Simulation summary

We ran harmonic transition-state theory on optB88-vdW//rev-vdW-DF2 on the reaction CH3CH(CH3)OH* → CH3CH(CH3)O* + H* on Mo(110) precovered with 1.7 PhEt per nm² (1.75 nm² cell, PhEt: ethylbenzene) (remark: the same calculation in rev-vdW-DF2 missed its lab check on clean surfaces' barriers; the search may have missed a lower arrangement of the layer; may be too fast, as any rise to the separated fragments isn't counted) and found that its base-10 logarithm of the forward reaction rate constant in s⁻¹ at 200 °C is 11.6, its base-10 logarithm of the forward reaction rate constant in s⁻¹ at 300 °C is 11.9 and its base-10 logarithm of the forward reaction rate constant in s⁻¹ at 400 °C is 12.1.
We ran r2SCAN on an O atom (bonded to 3 In and 1 Ga; 3.96 Å from the defect) at an O vacancy with one H 2.5 Å away (charge -1; as H on metal; the missing O was bonded to 3 In and 1 Zn; the metals nearest to the vacant site are In at 1.6 Å, In at 1.8 Å, Zn at 2.7 Å, In at 2.7 Å and In at 3.3 Å) in non-crystalline In–Ga–Zn oxide with [In]:[Ga]:[Zn] = 5:1:3 (remark: such values missed their lab check; a learned potential made the glass; metals trap two of the electrons, and in HSE06 such forms are almost never as stable as charge +1) and found that its C_Q(¹⁷O) is -2.83 MHz and its EFG asymmetry parameter η is 0.87.
When a Bi-on-Pb substitution in rock-salt PbSe [No. 225] (chemical potentials referenced to the elemental phases) is calculated with rev-vdW-DF2 with HSE06 band edges (remark: not checked against measurements), the midgap formation energy is 0.44 eV and the q minimizing the formation energy E_f(q) at E_F = E_g/2 above the VBM is 1 e.
When a Ga atom (neighbours O at 1.85, 1.85 and 1.95 Å; H at 1.59 Å; nearest metal Ga at 3.09 Å; 1.59 Å from the defect) at an O vacancy holding two H (charge 0; as two H on metals; the missing O was bonded to 3 Ga; nearest metals Ga at 1.9 Å, Ga at 2.2 Å, Ga at 2.6 Å, Ga at 2.7 Å and Ga at 2.9 Å) in Ga2O3 (amorphous) is calculated with LAK on r2SCAN geometries (remark: such values missed their lab check; a learned potential made the glass), the ⁷¹Ga quadrupole coupling C_Q (eQV_zz/h) is -26.8 MHz and the EFG asymmetry parameter η is 0.76.
We ran HSE06 ΔSCF on r2SCAN+rVV10 geometries on a Ge atom (in Cl3Ge; bonded to 3 Cl, and to O of the surface) of reacted GeCl4 (split into Cl3Ge (on O and Zr) and Cl (on Zr)) on clean m-ZrO2(-111) (adsorbed at a surface density of 0.75 × 10¹⁴ per cm²) (remark: its lab check passed, but had no case like this; a 3p hole stands in for the 3d one; other products may be lower) and found that its Ge 3d5/2 binding energy (referenced to the vacuum level of the adsorbate-free surface, calibrated to one measured line) is 38.24 eV.
We ran HSE06 on r2SCAN geometries on MgZnO2 (Pmc21) with Sn on 12.5% of the Zn sites (2.6×10²¹ cm⁻³) (ordered alloy, periodic array of neutral dopants, at the undoped r2SCAN lattice, no spin-orbit coupling) (remark: not checked against measurements; the host is distorted throughout the cell) and found that its calculated gap between occupied and unoccupied bands of the doped supercell at the sampled k-points is 2.875 eV.
When a H interstitial defect adjacent to a Zn-on-Al substitution in sapphire (Al2O3) (N↑ − N↓ equivalent to 1 μB at q = -1 and 0 μB at q = -2) is calculated with HISS + one-dimensional multiphonon theory with HSE06 coupling (remark: one charge is never the lowest (negative U); the pair isn't bound at some charges; such values missed their lab check badly, and real capture can be far faster), the direct NMP electron capture cross section, 300 K, charge state -1 is 9.8e-18 cm².
We ran transition-state theory on r2SCAN+rVV10 on the reaction SiCl3* → SiCl2* + Cl* (decomposition of an adsorbed fragment; the group's Cl moves to a surface Si atom that is two bonds from its site, and its Si atom bonds to a surface Ge atom that is two bonds from its site) at the two atoms of one dimer (Si-SiCl3 and Si-Cl) on otherwise clean Si0.5Ge0.5(001)-2×1, strained to the lattice of Si (−2.0%) (2.36 nm² cell) (remark: this method missed its lab check on barriers; a state with two lone dangling bonds may have a lower, spin-polarized form; one random arrangement of the alloy) and found that its log10 of the rate constant in s⁻¹ at 400 °C is 7.4.
We ran r2SCAN+rVV10 on the removal of one surface atom as GaCl3(g) on rearranged form of amorphous InGaZnO4 with OH, after adsorbing 5.2 HCl per nm² (1.16 nm² cell) (remark: not checked against measurements; a rebuilt layer, which a real surface needn't reach; an upper bound; one patch of a glass that a learned potential made) and found that its lowest-energy removal cost among the sites examined, any ligands taken off the surface is 4.64 eV.
We ran HSE06 on r2SCAN geometries on Si substituting for P at the In core of the Lomer edge dislocation in InP [No. 216] (Burgers vector 1/2⟨110⟩, line along ⟨110⟩, glide plane (001), core structure: 5/7 ring, one defect per 16.7 Å of line) (remark: the same calculation in r2SCAN missed its lab check in Si; the core shifts or is rebuilt, so it depends on the defects' spacing; includes the potential of a charged line, which depends on the cell; the crystal between the cell's cores is strongly sheared) and found that its binding energy to the dislocation (positive = attractive) for a mid-gap Fermi level, charge state +1 at the core and -1 in the bulk is 0.74 eV and its binding energy to the dislocation in charge state -1 (positive = attractive) is 0.56 eV.
When a Hf-on-La substitution adjacent to an Al-on-La substitution in hexagonal La2O3 [No. 164] (charge +1, atom: Hf with 6 O at 2.10 to 2.19 Å, part of the defect) is calculated with r2SCAN ΔSCF (remark: such values missed their lab check, which had only other elements; the frozen core may make Hf's shifts 10 to 20% too large), the Hf 4f core-level binding energy shift relative to substitutional Hf on the La site in charge state +1 is 0.02 eV, the initial-state contribution to the Hf 4f core-level shift relative to substitutional Hf on the La site in charge state +1 is 0.00 eV and the Hf 4f XPS shift due to final-state effects (referenced to hafnium substituting for lanthanum in the +1 charge state) is 0.02 eV.
We ran binary-encounter-Bethe (BEB) theory on G0W0 levels//ωB97X-D3(BJ) on gaseous W(CO)5 (name: pentacarbonyltungsten) (remark: not checked against measurements) and found that its maximum total electron-impact ionization cross section is 21.2 Å² and its electron energy at the peak of the ionisation cross section is 84 eV.
We ran PBEsol on HSE06 geometries on a Ti-on-Hf substitution adjacent to an Al-on-Hf substitution in ordered Hf0.5Zr0.5O2 [No. 7] (polar orthorhombic phase, Hf and Zr in alternate (001) planes, charge -2, spin 1/2, about C1 symmetry, nucleus: Al with 6 O at 1.89 to 2.10 Å, part of the defect, 3.61 Å from the atom with the most spin) (remark: the isotropic part lacks core polarization) and found that its ²⁷Al isotropic hyperfine coupling constant is 1.00 MHz and its b(²⁷Al) = (A_∥ − A_iso)/2 is 0.45 MHz.
When Mg on Si's site next to vanadium (V, which isn't a vacancy) on Si's site in 4H-SiC [P63mc] (4H polytype, charge +1, spin 1, on the hexagonal site of Si and the quasi-cubic site of Si, about Cs symmetry, nucleus: Mg with 4 C at 2.09 to 2.16 Å, part of the defect, 2.12 Å from the atom with the most spin) is calculated with HSE06, the e²qQ/h for ²⁵Mg is -9.94 MHz, the EFG asymmetry parameter η is 0.19, the site spin magnetisation (Voronoi-cell integration) is 0.098 electrons, the local s-channel spin population (PAW-sphere projection) is -0.009 electrons, the spin-up minus spin-down p occupation in the atom's PAW sphere is 0.036 electrons and the integrated d spin density inside the atomic PAW sphere is 0.014 electrons.
When H interstitial in amorphous In-Si-Zn-O (In:Si:Zn = 3:1:2) (structure 2, 145 atoms per cell, E_F = E_C, μ = ½E(H2)) is calculated with r2SCAN (remark: a learned potential made the glass; not checked against measurements), the formation energy at the most stable site in charge state +1 is -1.20 eV and the minimum E_form over sites (q = -1, non-hydride structures omitted at q = -1) is 0.60 eV.
We ran HSE06 on an Ag-on-Mg substitution in ordered Mg0.25Zn0.75Se [No. 215] (chemically ordered alloy) and found that its nearest-neighbour distance d_NN of Ag (neighbour: Se), charge +1 is 2.52 angstrom, its Ag off-site displacement, q = +1 is 0.14 angstrom, its nearest-neighbour distance d_NN of Ag (neighbour: Se), charge 0 is 2.56 angstrom, its Ag off-site displacement, q = 0 is 0.02 angstrom, its nearest-neighbour distance d_NN of Ag (neighbour: Se), charge -1 is 2.58 angstrom and its Ag off-site displacement, q = -1 is 0.01 angstrom.